PBEsol gives the neutral Co vacancy (next to 4 Co, 4 Ni and 4 Ru) in RuCo₄Ni₂ (I4mm) (35-atom cell) an average DOS within approximately ±0.4 eV of the Fermi level of 1.321 states/eV per atom, a spin polarisation of the electronic states near the Fermi level of -41.10 %, a total magnetization of the cell of 33.79 Bohr magnetons and a largest local spin magnetic moment μ_spin of 1.720 Bohr magnetons.